r²SCAN ΔSCF on r²SCAN+rVV10 geometries gives a surface O atom (bonded to 3 Zr, and to Hf of the adsorbate; 0.3 Å below the adsorbate-free surface's top heavy atom) beside intact adsorbed HfCp(NMe2)3 on pristine (1̄11) facet of m-ZrO₂ (surface coverage 0.75 nm⁻²) (remark: its lab check passed, but had no case like this) an O 1s BE (vs. E_vac of the adsorbate-free surface, one-point calibration to experiment) of 534.94 eV, an oxygen 1s core-electron binding energy shift (ΔCEBE) from the same level in the substrate of -0.20 eV, an initial-state contribution to the substrate-referenced oxygen 1s binding-energy shift of -0.11 eV and a core-hole screening contribution to the O 1s BE shift relative to the substrate signal of -0.09 eV.
r²SCAN+rVV10 gives one HF molecule in hydrogenated a-SiC containing 42 atom % H (Si₄₀C₄₄H₆₀ supercell) (at one cell's bottleneck, in a ring of 9 Si and 9 C atoms, centred 1.58 Å from the nearest atom of the undisturbed glass, closest contact H to H 1.51 Å, at the transition state) (remark: the glass is a bond-switching model) a sum of the net Bader charges of the molecule's atoms of -0.08 e, a molecular bond length of 0.956 Å, a largest single-atom displacement of the glass network of 0.66 Å and a glass strain energy of 0.46 eV.
LAK ΔSCF on r²SCAN geometries predicts that a Ga atom (with a share of the trapped electrons; neighbours O at 1.86, 1.91 and 1.92 Å; nearest metal Ga at 2.40 Å; 3.16 Å from the defect) at interstitial H (charge -1; as a hydroxyl; nearest metals Zn at 2.5 Å, Ga at 2.5 Å, Ga at 2.6 Å, Ga at 2.8 Å and Ga at 3.2 Å) in amorphous In-Ga-Zn-O (In:Ga:Zn = 2:3:1) (remark: not checked against measurements; a learned potential made the glass; metals trap two of the electrons, and in HSE06 such forms are almost never as stable as charge +1; without the cell's charged background, about 0.2 eV higher per unit of positive charge) has a Ga 2p XPS binding energy shift vs. the mean over Ga atoms in the defect-free film of -0.86 eV.
hybrid DFT (HSE06) gives the C(Ga) defect in zincblende GaSb (remark: an unsure finite-size correction; a lower state may be missing; spin-orbit coupling matters here, and is left out; this method missed its lab check) a donor level (+1/0) above E_v of 0.48 eV, a donor level (+1/0) below E_c of 0.40 eV, an acceptor level (0/−1) above E_v of 0.75 eV and an acceptor level (0/−1) below E_c of 0.13 eV.